gaseous RhCl by PBE0-D3(BJ) (remark: spin-orbit coupling is treated only roughly) => spin-state splitting EBS-singlet − E_triplet 27.8 kJ mol⁻¹
ZnGaInO₄ (P2/m), Hg_Ga, Ga and Zn ordered in rows, charge -1, atom: O with 1 Ga at 1.83 Å, 2 Zn at 1.92 to 2.12 Å and 1 Hg at 2.27 Å, 2.3 Å from the defect by DFT (r2SCAN) => ground-state partial charge on oxygen from Bader analysis -1.24 e, Δq_Bader(O) relative to the pristine bulk 0.06 e
tetragonal (P42/nmc) Hf0.5Zr0.5O2 with Sc on 6.25% of the cation sites and compensating vacancies on 1.56% of the O sites, clamped to the polar phase's (111) plane at -2% biaxial strain, in its own lowest orientation, one quasi-random Hf15Zr15Sc2O63 cell by r2SCAN+rVV10 (remark: the tetragonal cell is distorted, and is tetragonal only on average) => effective coordination number around O 3.3, mean bond length at O sites 2.134 Å
bixbyite In₂O₃ (Ia3̄), Al_In, in its lowest form at each charge by hybrid DFT (HSE06) (remark: the supercell may bias an open shell's anisotropy; not checked against measurements) => lower bound over defect orientations of the formation energy change per unit tensile biaxial strain in the (001) plane, charge +1, Fermi level at VBM 95 meV/%, maximum dE_f/dε over defect orientations for biaxial tensile strain in the (001) plane, q = +1, EF at the VBM 137 meV/%, dE_f/dε for uniaxial stress ∥ [110] (ε > 0 in tension, q = +1, EF = E_VBM, min. over orientations) 20 meV/%, strain coefficient of the formation energy (tension positive) for uniaxial loading along [110] with free lateral relaxation, most positive over orientations, charge +1, Fermi level at EV 72 meV/%
Si, Nb_Si, charge 0, spin 1/2, about D2d symmetry, nucleus: Si with 3 Si at 2.34 to 2.35 Å and 1 Nb at 2.51 Å, 2.51 Å from the atom with the most spin, mean of 4 alike by PBEsol on HSE06 geometries => Voronoi atomic spin population ρ 0.024 electrons
combined attack of HF and H₃O⁺ on a Ga(OH)₂(H₂O)-OGa(OH)₂(H₂O) cluster representing Ga₂O₃ with Ga–O bond rupture in aqueous medium, 3 further explicit waters, etchant at 1 mol/L, its parts already together, a path on which the metal first binds the new group by r2SCAN-D4/SMD//B3LYP-D4 (remark: this method missed its lab check; the metal has fewer neighbors than in many solids, so may react far more easily than its film; the metal may hold too few waters; ωB97M-V's barriers on metals are below measured ones; forms with a further bridge, which can be much lower, were left out) => ΔG‡(25 °C, largest rise from reactants or any earlier minimum) 48.5 kJ mol⁻¹, log₁₀(k_TST/s⁻¹) per bond (25 °C, [preassociated etchant] = 1 M) 4.3
B1 MgO with 2 substitutional Be on the Mg sublattice per 16-formula-unit supercell, one quasi-random cell, (111) film clamped to the lattice of VN, space group P1, pseudocubic axes a ≤ b ≤ c, single domain at 0 K and fixed strain by r2SCAN+rVV10 with PBEsol's Born charges and ε∞ (remark: this method missed its lab check; r2SCAN+rVV10 misses the rise in permittivity seen in real (Be,Mg)O films) => ⟨εs⟩ 9.50, static εr perpendicular to the film surface 9.23, zero-frequency relative permittivity along a 9.20, static permittivity εb 9.32, static k value in the c direction 9.97
CCHCHCHC* dissociation to CCHCHCC* + H* at the (101̄5) surface of ruthenium by RPBE//rev-vdW-DF2 => activation barrier relative to the adsorbed reactant 0.94 eV
surface reaction N₂H₄(ads) + F(ads) → NH₂NH(ads) + HF(ads) on Ir(211) by harmonic transition-state theory on optB88-vdW//rev-vdW-DF2 (remark: the same calculation in rev-vdW-DF2 missed its lab check on barriers) => log10 of the forward rate constant in s⁻¹ at 200 °C, per site at unit coverages 10.5, log10 of the forward rate constant in s⁻¹ at 300 °C, per site at unit coverages 10.9, log10 of the forward rate constant in s⁻¹ at 400 °C, per site at unit coverages 11.1, base-10 logarithm of the per-site reverse rate constant in s⁻¹ at 300 °C and unit coverages 12.8
clean (010)-oriented NiSi surface (Pnma convention, b shorter than a and c), N atom (bonded to 2 C and Si, and to Si of the surface) of intact adsorbed SiH(NMe2)3, coverage 0.89 per nm² by r2SCAN on r2SCAN+rVV10 geometries (remark: the thin slab distorts; the surface is metastable, as it has a lower form; at best metastable, as a reacted form is lower) => initial-state Bader charge of N (no core hole) -1.61 e, N Bader charge (core-hole state, incl. hole charge) -1.39 e, gain in QTAIM electron population of the adsorbate due to the core hole (exaggerates the charge transfer) 0.52
wurtzite GaN (P63mc), P on N's site next to interstitial H, charge +1, atom: Ga with 2 N at 1.85 Å, 1 H at 1.90 Å and 1 P at 2.18 Å, 1.9 Å from the defect by r2SCAN ΔSCF (remark: such values missed their lab check, which had only other elements) => ΔEB(Ga 2p) relative to the perfect crystal 1.16 eV, initial-state component of the gallium 2p XPS chemical shift, referenced to the defect-free host 1.50 eV, final-state term of the Ga 2p CLS (referenced to the defect-free bulk) -0.34 eV
tetragonal (P42/nmc) Hf0.5Zr0.5O2 with Mg on 3.12% of the cation sites and compensating vacancies on 1.56% of the O sites, clamped to the polar phase's (001) plane at -1% biaxial strain, in its own lowest orientation, one quasi-random Zr16Hf15MgO63 cell by HSE06 on r2SCAN+rVV10 geometries (remark: the same calculation in r2SCAN+rVV10 missed its lab check) => energy relative to the polar orthorhombic Pca2_1 film 38.8 meV per formula unit
bare (0001) face of cobalt, reaction CoCp2 → Co(C5H5)* + C5H5* (CoCp2 = bis(cyclopentadienyl)cobalt) at a full inhibitor layer of aniline (bound by aniline → C6H6N* + ½ H2; 2.0 per nm²), less one molecule per cell,, 1.47 nm² cell, gas at 10 Pa by transition-state theory on rev-vdW-DF2//r2SCAN+rVV10 (remark: not checked against measurements; from a constrained structure, not a true saddle; with estimated vibrations) => common logarithm of the net per-site reaction rate in s⁻¹ at 150 °C, competition from other reactions ignored 2.6, common logarithm of the net per-site reaction rate in s⁻¹ at 250 °C, competition from other reactions ignored 1.9, common logarithm of the net per-site reaction rate in s⁻¹ at 350 °C, competition from other reactions ignored 1.3
pre-reactive complex in the gas-phase reaction of MoO₂Br₂ with Si(CH₃)(OSiH₃)₃ to give MoO₂(CH₃)Br and SiBr(OSiH₃)₃, singlet; second reactant: a molecular model of a methyl; surface modeled: a low-k organosilicate by ωB97X-D3(BJ) => ΔS(298 K, 1 bar) relative to separated reactants -189.5 J/(mol K), r(Mo–O) for the extra bond linking the two reactants 2.40 Å, Mayer bond order for the additional inter-reactant Mo-O bond 0.18, Hirshfeld fragment charge (first reactant) 0.01 e
bare TiN(100), reaction HfCl4 → HfCl3* + Cl* at a full inhibitor layer of acetylacetone (enol) (bound by Hacac → C5H7O2* + ½ H2; 3.4 per nm²), less one molecule per cell,, 1.78 nm² cell by optB88-vdW//r2SCAN+rVV10 (remark: not checked against measurements) => energy of the adsorbed products relative to the separated reactants -2.61 eV
Cu adatom at a close-packed step on Cu(100) with Al at alternate step-edge sites by transition-state theory on r2SCAN+rVV10 (remark: this method missed its lab check on barriers; the added element's arrangement is assumed) => rate constant k(25 °C) per path for hops along the step's lower edge 6.3e+06 s⁻¹, rate constant k(100 °C) per path for hops along the step's lower edge 9e+07 s⁻¹, rate constant k(250 °C) per path for hops along the step's lower edge 1.9e+09 s⁻¹, rate constant k(400 °C) per path for hops along the step's lower edge 1e+10 s⁻¹
vacant O site near the boundary between non-crystalline Al₂O₃ and non-crystalline InGaZnO₄, 5.1 Å into the amorphous InGaZnO4 from interface 2, at a site bonded to 2 In + 2 Zn by hybrid DFT (HSE06) (remark: one site in one model; one charge is only metastable; the glass itself may hold the carrier; includes a wider rearrangement of the stack; not converged with the cell's size; a lower structure may be missing; this method missed its lab check) => (+2/0) charge transition level above the VBM of amorphous Al₂O₃ 2.60 eV, (+2/0) charge transition level below the CBM of amorphous Al₂O₃ 2.83 eV
monoclinic HfO₂, nearest-neighbor V_O–Ti_Hf pair, charge +1, spin 1/2, on the O site with 3 Hf at a mean 2.08 Å, about C1 symmetry by hybrid DFT (HSE06) => total spin population on the Hf atoms 0.03 electrons, total spin population on the O atoms 0.09 electrons, total spin population on the Ti atoms 0.88 electrons
gaseous Nb(SH)3, name: tris(sulfanyl)niobium by ωB97M-V//ωB97X-D3(BJ) (remark: not checked against measurements) => VDE (rearranged anion) 2.60 eV
alpha-cristobalite SiO₂ (101) surface carrying 4.9 × 10¹⁴ single silanols/cm², band of the antisymmetric Mo-Cl stretch of Cl bonded to Mo (the lower in wavenumber of 2 such; one mode per cell) at the reacting site before the step O-MoCl4* + NH3 → O-MoCl3(NH2)* + HCl (earlier: MoCl5 binds at O-H and loses Cl as HCl), 1.6 nm² cell by r2SCAN+rVV10 (remark: not checked against measurements; less sure, as it couples to atoms that were held) => infrared intensity per cell for polarization perpendicular to the surface 6.4 km/mol
HfCp(NMe2)3 adsorbed on AlN(0001), with NH2 on three in four of the top Al atoms and NH3 on the rest, coverage 1.00 per nm², intact by r2SCAN+rVV10 (remark: the slab has an unscreened polarization field) => closest-contact distance between adsorbate H and surface H atoms not bonded to each other 2.12 Å, maximum change in Hf–C bond length upon adsorption -0.050 Å, maximum change in Hf–N bond length upon adsorption 0.019 Å, maximum change in C–N bond length upon adsorption 0.011 Å
neutral H atom interacting with a neutral Co atom in vacuum, lowest electronic state found, spin-unrestricted by scalar-relativistic r2SCAN => ⟨S²⟩ value at R = 1.2 Å 2.01
neutral I atom interacting with a neutral Ba atom in vacuum, lowest electronic state found, relative to the separate atoms by scalar-relativistic Hartree-Fock (remark: not checked against measurements) => interaction energy at a separation of 2.4 Å 0.823 eV, interaction energy at a separation of 2.6 Å -1.403 eV
Au_ads on the Se surface of free-standing monolayer 2H-WSSe (Janus) by hybrid DFT (HSE06) (remark: such sites, shapes and spins missed their lab check) => N_↑ − N_↓ (q = +1) 0.0 μ_B, minimum Au–Se distance for defect charge +1 2.74 Å, perpendicular height of the Au atom above the sheet's outermost atomic plane for q = +1 1.99 Å, Bader charge of the Au atom in charge state +1 0.25 e, N_↑ − N_↓ (q = 0) 1 μ_B, minimum Au–Se distance for defect charge 0 2.62 Å
amorphous organosilica (SiCOH) with a quarter of its siloxane linkages replaced by Si-CH₂-Si (represented by Si₃₂C₁₆O₄₈H₃₂), one HCl molecule by transition-state theory on rev-vdW-DF2 on r2SCAN+rVV10 geometries (remark: not checked against measurements; the glass is a bond-switching model; may hold only below about 10^4 Pa; uncertain by an order of magnitude or more; a real film may be far more permeable; in some cells the top is approximate, as no saddle converged, or what the saddle joins is unconfirmed, or the barrier is only a lower bound for its path, or a lower path may be missing) => log10 P (P in mol m⁻¹ s⁻¹ Pa⁻¹, dilute gas, 25 °C, median of 5 cells) -29.3
a-Al₂O₃, reaction Al-O + CH3OH → Al-OCH3 + H-O of one molecule with one Al-O bond, at one 1.73 Å bond picked for a low transition state, with the attacked Al bonded to 4 O, and the leaving O to 3 Al at angles of 127° and 134° to the bond by r2SCAN+rVV10 (remark: not checked against measurements; a learned potential made the glass; other bonds change too; the search is unsure in glasses with a metal; includes a lasting rearrangement of the glass) => pre-reaction complex (PRC) formation energy from the free gas molecule and the empty glass host 0.82 eV
lanthanum-doped wurtzite Al₀.₆₇Sc₀.₃₃N (16.7% of cation sites), (0001) film at -1% biaxial strain, one quasi-random Al24Sc16La8N48 cell, lowest unconstrained path found for polarization reversal in 48 formula units by DFT (r2SCAN) (remark: not checked against measurements) => ferroelectric switching energy barrier 33.4 meV per formula unit
amorphous In-Ga-Zn-O (In:Ga:Zn = 2:1:1), Zn atom (neighbours O at 1.87, 1.93 and 2.04 Å; nearest metal Zn at 2.68 Å; 1.93 Å from the defect) at an O vacancy (charge +1; the missing O was bonded to 2 In and 2 Zn; nearest metals Zn at 1.8 Å, Zn at 1.9 Å, In at 2.0 Å, In at 2.4 Å and Ga at 3.7 Å) by DFT (r2SCAN) (remark: a learned potential made the glass; it may ionize in a larger cell; this form is never the stable one in HSE06) => atomic s spin population ρs in the PAW sphere 0.022 electrons, p contribution to the atom's net spin in its projector augmented-wave (PAW) sphere 0.019 electrons, d contribution to the atomic spin moment inside the PAW sphere 0.011 electrons
W(CH₃)₂(CH)* dissociation into W(CH₃)₂* and CH* on W(110) by rev-vdW-DF2 (remark: the saddle has no imaginary mode on a rigid slab; the barrier may be too low, as DFT didn't follow the whole path) => dTS(W-C), breaking bond 3.43 Å, total net Bader charge of the adsorbed species in the TS geometry -1.27 e, ZPE correction to Ea,fwd 0.00 eV
Si(100)-(2×1), with one OH and one H on each dimer, and every OH on the same side of the row versus amorphous HfO2 with 6.7 OH per nm², initial uptake of MoO2Cl2 after the inhibitor (dimethylamino)trimethylsilane (100 Pa; a layer with a one-molecule gap in each cell wherever it stays), precursor at 10 Pa by transition-state theory on rev-vdW-DF2//r2SCAN+rVV10 (no better than guessing on published processes) (remark: this method missed its lab check on sticking probabilities; first steps on ideal surfaces, not a film's selectivity; one patch of a glass that a learned potential made; this approach missed its lab check on selectivity; uptake on hydroxylated Si is rough) => log10 of the uptake rate on hydroxylated Si over that on HfO2 (250 °C) -6.0
reaction MoCp(CO)2(NO)* → MoCp(CO)2* + NO* on Mo(110) precovered with 4.6 H per nm², 1.75 nm² cell by harmonic transition-state theory on rev-vdW-DF2 (remark: this method missed its lab check on clean surfaces' barriers; only an estimate, as no saddle converged; may be too fast, as any rise to the separated fragments isn't counted) => base-10 logarithm of the forward reaction rate constant in s⁻¹ at 200 °C 6.1, base-10 logarithm of the forward reaction rate constant in s⁻¹ at 300 °C 7.4, base-10 logarithm of the forward reaction rate constant in s⁻¹ at 400 °C 8.2, log10 of the reactive uptake coefficient at 300 °C, excluding site blocking by the layer 0.0
thermal ALD of Al3Ti on Al-terminated Al3Ti(110) from Ti(N(CH3)2)2Cl2, then AlH(CH3)2, doses: 10 Pa for 2 s then 100 Pa for 10 s, with 5 s purges by a mean-field microkinetic model on rev-vdW-DF2 (worse than guessing on published processes) (remark: this model missed its lab check; growth from the precursor alone may be false; the model has no sink for the precursor's carbon, so any that stays limits growth; saturation is unsure, as dense layers rebuild the surface; the cycles deposit an excess of the co-reactant's metal, off the film's composition, with solid AlN favoured; the co-reactant alone keeps depositing its own metal) => net growth per cycle (GPC) of Al at 200 °C 14000 atoms/nm², net growth per cycle (GPC) of Ti at 200 °C 0.30 atoms/nm²